Simulation summary

At the r²SCAN level, rhodium on the hafnium site in monoclinic hafnia (P21/c) (total magnetic moment 1 μB for q = -4 and 0 μB for q = -5) (remark: one charge is never the lowest (negative U); the host also self-traps holes; such barriers missed their lab check, and real ones can be far lower) shows a non-radiative hole-capture barrier by Marcus theory, starting from charge state -5 of 2.09 eV.
At the DD-r2SCAN level, a vacancy of C next to a vacancy of Si in 4H-SiC (P63mc) (on the hexagonal site of Si and the quasi-cubic site of C, net spin 2 μB at charge 0 and 1 μB at charge -1, in a metastable form at charge -1) (remark: the spin is unsure; such barriers missed their lab check, and real ones can be far lower) shows a non-radiative electron-capture barrier by Marcus theory, starting from charge state 0 of 0.67 eV and a non-radiative hole-capture barrier by Marcus theory, starting from charge state -1 of 2.28 eV.
According to DD-r2SCAN, Al on Si's site next to a vacancy of Si in diamond cubic Si (Fd-3m) (net spin 0 μB at charge +1 and 1 μB at charge 0) (remark: such barriers missed their lab check, and real ones can be far lower) has a non-radiative electron-capture barrier by Marcus theory, starting from charge state +1 of 2.40 eV, a ΔEb for hole capture, q = 0 (classical, from potential energy curves along the configuration coordinate) of 0.28 eV and a non-radiative hole-capture barrier by Marcus theory, starting from charge state 0 of 0.03 eV.
At the r²SCAN level, Sc on Si's site in alpha-quartz SiO2 (P3221) (net spin 1 μB at charge 0 and 0 μB at charge -1) (remark: such barriers missed their lab check, and real ones can be far lower) shows a non-radiative hole-capture barrier by Marcus theory, starting from charge state -1 of 0.03 eV.
According to HISS, a nitrogen–silicon divacancy in β-silicon nitride (at the N site with 3 Si neighbors (average distance 1.73 Å), spin moment 2 μB in the +1 charge state and 1 μB in the 0 charge state) (remark: the carrier changes its orbital on the way; such barriers missed their lab check, and real ones can be far lower) has a non-radiative hole-capture barrier by Marcus theory, starting from charge state 0 of 0.07 eV.
At the r²SCAN level, C on Si's site next to a vacancy of Si in zinc-blende SiGe (F-43m) (an ordered alloy, net spin 1 μB at charge -1 and 0 μB at charge -2) (remark: the spin is unsure; the same atoms are lower as another defect; such barriers missed their lab check, and real ones can be far lower) shows a non-radiative electron-capture barrier by Marcus theory, starting from charge state -1 of 0.04 eV and a non-radiative hole-capture barrier by Marcus theory, starting from charge state -2 of 0.47 eV.
At the DD-r2SCAN level, a vacant gallium site in β-gallium(III) oxide (C2/m) (Ga site in a shell of 4 O, mean radius 1.84 Å, charge states -1 and -2 with net moments of 2 μB and 1 μB respectively, the -1 state being metastable) (remark: one charge is never the lowest (negative U); such barriers missed their lab check, and real ones can be far lower) shows a non-radiative electron-capture barrier by Marcus theory, starting from charge state -1 of 0.59 eV.
At the r²SCAN level, lithium on the zirconium site in m-zirconium dioxide (total magnetic moment 1 μB for q = 0 and 0 μB for q = -1) (remark: from an extrapolated curve; such barriers missed their lab check, and real ones can be far lower) shows a non-radiative electron-capture barrier by Marcus theory, starting from charge state 0 of 0.86 eV.
According to DD-r2SCAN, fluorine on the nitrogen site next to a vacant gallium site in gallium nitride (GaN) (total magnetic moment 2 μB for q = +1 and 1 μB for q = 0) (remark: the spin is unsure; other motions may carry the capture; the carrier moves to other atoms on the way, and a lower barrier may exist; such barriers missed their lab check, and real ones can be far lower) has a non-radiative hole-capture barrier by Marcus theory, starting from charge state 0 of 0.26 eV.